Simulation summary

Task: estimate the r2SCAN+rVV10 result for TlCrSn2Se6 (thallium chromium tin selenide) (P-31m, trigonal).
Answer: electron effective mass in the lightest direction 0.54 m_0, effective electron mass m_n* in the direction of largest mass 1.74 m_0, electron DOS mass 1.30 m_0, interband spacing to the next-higher band at the electron band edge 0.33 eV, smallest vertical gap to the next band up among states near the conduction band edge 0.24 eV and smallest principal effective mass of holes 0.35 m_0

Task: estimate the r2SCAN+rVV10 result for beta-TeI (C2/m, monoclinic).
Answer: electron effective mass in the lightest direction 0.17 m_0, effective electron mass m_n* in the direction of largest mass 4.70 m_0, electron DOS mass 0.62 m_0, interband spacing to the next-higher band at the electron band edge 0.18 eV, smallest vertical gap to the next band up among states near the conduction band edge 0.15 eV and smallest principal effective mass of holes 0.89 m_0

Q: What does r2SCAN meta-GGA give for NaMnBi intermetallic (P4/nmm, tetragonal)?
A: The electron effective mass in the lightest direction is 1.08 m_0, the effective electron mass m_n* in the direction of largest mass is 1.09 m_0, the electron DOS mass is 2.14 m_0, the interband spacing to the next-higher band at the electron band edge is 0.00 eV, the smallest vertical gap to the next band up among states near the conduction band edge is 0.00 eV and the magnitude of the exchange splitting of the conduction band edge is 0.00 eV.

Task: estimate the r2SCAN meta-GGA result for K2Ce(BO3)2 (R-3m, rhombohedral) (remark: or more).
Answer: electron effective mass in the lightest direction 50 m_0 and effective electron mass m_n* in the direction of largest mass 50 m_0

Task: estimate the r2SCAN meta-GGA result for AgYTe2 (P3m1).
Answer: electron effective mass in the lightest direction 0.58 m_0, effective electron mass m_n* in the direction of largest mass 1.44 m_0, electron DOS mass 2.12 m_0, interband spacing to the next-higher band at the electron band edge 1.52 eV, smallest vertical gap to the next band up among states near the conduction band edge 1.28 eV and smallest principal effective mass of holes 0.34 m_0

Task: estimate the r2SCAN meta-GGA result for BeCN2 (Pc, monoclinic).
Answer: electron effective mass in the lightest direction 0.30 m_0, effective electron mass m_n* in the direction of largest mass 18.93 m_0, electron DOS mass 1.63 m_0, interband spacing to the next-higher band at the electron band edge 4.88 eV, smallest vertical gap to the next band up among states near the conduction band edge 4.16 eV and smallest principal effective mass of holes 0.43 m_0

Q: What does a calculation of effective masses (r2SCAN on LDA's structure, without spin-orbit coupling) give for YCuOSe (P4/nmm, tetragonal)?
A: The electron effective mass in the lightest direction is 0.28 m_0, the effective electron mass m_n* in the direction of largest mass is 0.50 m_0, the electron DOS mass is 0.33 m_0, the interband spacing to the next-higher band at the electron band edge is 0.43 eV, the smallest vertical gap to the next band up among states near the conduction band edge is 0.35 eV and the direction-averaged hole mass is 0.79 m_0.

Q: What does r2SCAN meta-GGA give for chalcopyrite ZnGeAs2 (I-42d)?
A: The electron effective mass in the lightest direction is 0.05 m_0, the effective electron mass m_n* in the direction of largest mass is 0.05 m_0, the electron DOS mass is 0.05 m_0, the interband spacing to the next-higher band at the electron band edge is 0.89 eV, the smallest vertical gap to the next band up among states near the conduction band edge is 0.81 eV and the smallest principal effective mass of holes is 0.27 m_0.
Measurements on ZnGeAs2 (I-42d) find a hole mass of 0.4 m_e (chalcopyrite).

Q: What does r2SCAN meta-GGA give for InSCl (R3m, rhombohedral)?
A: The electron effective mass in the lightest direction is 0.51 m_0, the effective electron mass m_n* in the direction of largest mass is 0.75 m_0, the electron DOS mass is 1.24 m_0, the interband spacing to the next-higher band at the electron band edge is 2.83 eV, the smallest vertical gap to the next band up among states near the conduction band edge is 2.22 eV and the smallest principal effective mass of holes is 0.97 m_0.

Q: What does r2SCAN meta-GGA give for AgSbS2 (C2, monoclinic)?
A: The electron effective mass in the lightest direction is 0.13 m_0, the effective electron mass m_n* in the direction of largest mass is 5.59 m_0, the electron DOS mass is 1.60 m_0, the interband spacing to the next-higher band at the electron band edge is 0.55 eV, the smallest vertical gap to the next band up among states near the conduction band edge is 0.29 eV and the magnitude of the exchange splitting of the conduction band edge is 0.00 eV.

Q: What does r2SCAN meta-GGA give for Ca3GeTe4 (R3m)?
A: The electron effective mass in the lightest direction is 0.22 m_0, the effective electron mass m_n* in the direction of largest mass is 0.45 m_0, the electron DOS mass is 0.37 m_0, the interband spacing to the next-higher band at the electron band edge is 0.50 eV, the smallest vertical gap to the next band up among states near the conduction band edge is 0.46 eV and the smallest principal effective mass of holes is 0.26 m_0.

Q: What does DFT (PBE) give for InS (Pnnm)?
A: The electron effective mass in the lightest direction is 0.27 m_0, the effective electron mass m_n* in the direction of largest mass is 1.19 m_0, the electron DOS mass is 0.86 m_0, the interband spacing to the next-higher band at the electron band edge is 0.87 eV, the smallest vertical gap to the next band up among states near the conduction band edge is 0.44 eV and the smallest principal effective mass of holes is 0.43 m_0.
In the lab, InS (Pnnm) shows an electron mass of 0.4 m_e (orthorhombic).

Q: What does r2SCAN meta-GGA give for InSnSeCl (Pmn21, orthorhombic)?
A: The electron effective mass in the lightest direction is 0.15 m_0, the effective electron mass m_n* in the direction of largest mass is 0.46 m_0, the electron DOS mass is 0.38 m_0, the interband spacing to the next-higher band at the electron band edge is 0.87 eV, the smallest vertical gap to the next band up among states near the conduction band edge is 0.65 eV and the smallest principal effective mass of holes is 0.18 m_0.

Task: estimate the r2SCAN meta-GGA result for alpha-ZrNI (Pmmn, orthorhombic).
Answer: electron effective mass in the lightest direction 0.30 m_0, electron DOS mass 1.25 m_0, interband spacing to the next-higher band at the electron band edge 1.82 eV, smallest vertical gap to the next band up among states near the conduction band edge 1.70 eV, smallest principal effective mass of holes 0.19 m_0 and maximum eigenvalue of the hole effective-mass tensor 1.73 m_0

Task: estimate the r2SCAN meta-GGA result for AgI (silver iodide) (Cmcm, orthorhombic).
Answer: electron effective mass in the lightest direction 0.20 m_0, effective electron mass m_n* in the direction of largest mass 0.31 m_0, electron DOS mass 0.23 m_0, interband spacing to the next-higher band at the electron band edge 1.10 eV, smallest vertical gap to the next band up among states near the conduction band edge 1.02 eV and smallest principal effective mass of holes 0.24 m_0
When AgI (phase not stated) is measured, the electron mass is 0.53 m_e (weighted average over directions).

Q: What does DFT (PBE) give for ZnGeTeO6 (P312)?
A: The electron effective mass in the lightest direction is 0.239 m_0, the effective electron mass m_n* in the direction of largest mass is 0.275 m_0, the electron DOS mass is 0.244 m_0, the interband spacing to the next-higher band at the electron band edge is 3.73 eV, the smallest principal effective mass of holes is 1.572 m_0 and the maximum eigenvalue of the hole effective-mass tensor is 16.456 m_0.